Simulation summary

1. Pca2₁ ZrO2 with 3.12% Y on cation sites and 1.56% Cl on anion sites, σ = 0, single SQS configuration, Zr31YO63Cl: r2SCAN (remark: not checked against measurements) lattice constant a 5.310 Å, lattice constant b 5.099 Å, lattice constant c 5.117 Å
2. near-interface V_Ga for SiO2 on polar-face GaN, 3.9-Å depth in GaN relative to interface 2, (000-1) (N-polar) GaN face adjoining SiO2, bonded to 4 N atoms: r2SCAN (remark: one site in one model; not converged with the cell's size; an unsure charge correction; the same calculation in HSE06 missed its lab check) effective correlation energy U (charge -2) 0.34 eV
3. 3C-SiC (F-43m), Cu on Si's site, 3C polytype, charge -2, spin 1/2, about C1 symmetry, nucleus: Cu with 4 C at 2.01 to 2.04 Å, part of the defect and with the most spin: PBEsol on HSE06 geometries net spin on the atom (in its Voronoi cell) 0.302 electrons
4. aqueous [Mn(SO4)(OH)(H2O)4]⁻, octahedral, sextet, ligand bound by 1 sulfuryl O; ligand, in any protonation state: sulfate: B3LYP-D4/C-PCM with 12 explicit outer waters mean bond length from Mn to the ligand's sulfuryl O 2.213 Å, mean bond length from Mn to hydroxide 2.087 Å, mean bond length from Mn to water 2.278 Å, number of hydrogen bonds donated to the outer waters 7, number of hydrogen bonds accepted from the outer waters 9
5. Ta2C (P-3m1), Sb diffusion via vacancies, replacing tantalum, with a tantalum-site vacancy as its partner: optB86b-vdW on r2SCAN geometries (remark: the same calculation in r2SCAN missed its lab check) activation energy of diffusion at a fixed vacancy concentration 2.94 eV
6. ZrN (Fm-3m), Mg diffusion via vacancies, replacing zirconium, with a zirconium-site vacancy as its partner: r2SCAN Bader charge of Mg (in the lowest state) 1.72 e, magnetic moment of Mg (in the lowest state) 0 μB, relaxation volume (in the lowest state) -6.0 Å³, shortest Mg-N distance (in the lowest state) 2.18 Å
7. ZnEt2 adsorbed on bare β-Si3N4(10-10), coverage 0.76 per nm², reacted: split into ZnC2H5 (on N) and C2H5 (on Si), 1 Zn-C bond opened: RPBE-D3//r2SCAN+rVV10 (remark: not checked against measurements; other products may be lower) reactive adsorption energy from the gas (negative if exothermic) -4.65 eV
8. fluorine-assisted abstraction Si2H6* + F* → SiH3SiH2* + HF* on Mo(110) precovered with 7.1 F per nm², 1.12 nm² surface supercell: rev-vdW-DF2 (remark: not checked against measurements; the layer rearranges into a higher form than its reference, and a lower one may exist; an adsorbate has partly split; an adsorbed state may be short-lived; it may split as it lands) reaction energy (each species adsorbed separately) 1.07 eV
9. a-InZnO (In:Zn = 1:5), H atom (of a hydroxyl; nearest O at 0.994 and 1.62 Å; its O has Zn at 1.92 Å (which has 4 O), Zn at 1.93 Å (3 O)) at interstitial H (charge -1; as a hydroxyl; nearest metals Zn at 2.5 Å, Zn at 2.5 Å, Zn at 2.5 Å, Zn at 2.6 Å and Zn at 3.1 Å): r2SCAN (remark: such values missed their lab check, which had only other elements; a learned potential made the glass; it may ionize in a larger cell; metals trap two of the electrons, and in HSE06 such forms are almost never as stable as charge +1) quadrupole coupling C_Q of ²H 0.202 MHz, field-gradient asymmetry η 0.09
10. HfZrO4 (Cmmm), point defect Cd_Hf: r2SCAN with HSE06 band edges + a polaron self-interaction correction (remark: the host's gap may be too narrow) transition level above valence band (-1/-2) 0.85 eV, transition level below conduction band (-1/-2) 4.44 eV
11. InP, nearest-neighbor Mg_In–H_i pair, charge 0, C3v symmetry, local vibrational mode: the 2nd highest of 8, shared by the defect's H and Mg, 2-fold degenerate: r2SCAN (remark: the cell may be too small) isotope shift of the harmonic wavenumber (D in place of the defect's H) -10.7 cm-1, harmonic H/D wavenumber ratio (D in place of the defect's H) 1.026, isotope shift of the harmonic wavenumber (²⁶Mg in place of ²⁴Mg at the defect's Mg) -5.3 cm-1
12. atomic F adsorbed on Si-terminated MnP-type RhSi(011) (axes b < a < c) precovered with 15.2 Si per nm², 1.58 nm² surface supercell: RPBE//rev-vdW-DF2 (remark: the same calculation in rev-vdW-DF2 missed its lab check on clean surfaces) adsorption energy (negative if bound) -5.10 eV, change in adsorption energy from the clean surface (positive if weaker) -0.01 eV
13. SiCl4(ads) → SiCl3(ads) + Cl(ads) on WSi2(112) (tetragonal, Si termination, O precoverage 2.4 nm⁻²), 1.24 nm² surface supercell: RPBE//rev-vdW-DF2 (remark: the layer has a lower arrangement that the search missed; counts from the reactant's rearranged layer; the top may be too high, as its layer is in a higher form than the reactant's) energy of the transition state relative to the gas-phase reactant 1.36 eV
14. (111) surface of iridium with 25% of its fcc hollows occupied by oxygen in a 2×2 superstructure, N atom (bonded to 3 C and Al) of intact adsorbed AlH3(NMe3), surface coverage 0.98 nm⁻²: r2SCAN+rVV10 (remark: at best metastable, as a reacted form is lower) shortest bond length N-C 1.45 Å, longest bond length N-C 1.48 Å, bond length N-Al 2.08 Å, height above the adsorbate-free surface's top heavy atom 2.9 Å
15. transfer of one iodine atom from AlI3* to the surface, leaving AlI2*, on F-modified RhAl(110) (Al/Rh-terminated, 11.9 preadsorbed F/nm²), 1.01 nm² surface supercell: harmonic transition-state theory on optB88-vdW//rev-vdW-DF2 (remark: the same calculation in rev-vdW-DF2 missed its lab check on clean surfaces' barriers; the layer has a lower arrangement that the search missed; the saddle has no imaginary mode on a rigid slab; the surface itself rearranges; counts from the reactant's rearranged layer; may include a further rebuilding of the surface; any barrier to entering the layer is left out; may be too fast, as any rise to the separated fragments isn't counted) log10 of the reaction probability per collision from the gas (300 °C, if the layer doesn't block it) 0.0
16. O vacancy in the near-interface region of SiO2 on strained Si0.5Ge0.5(001) (matched to Si), 2.0 Å into the amorphous SiO2 from interface 1, total charge +1, reaction: among the atoms of Si-H-Si, a step that breaks Si-H and forms Si-Si and O-H: HISS (remark: one path at one site in one model; the products have a lower arrangement; not checked against measurements) reaction energy (final less initial state) 1.13 eV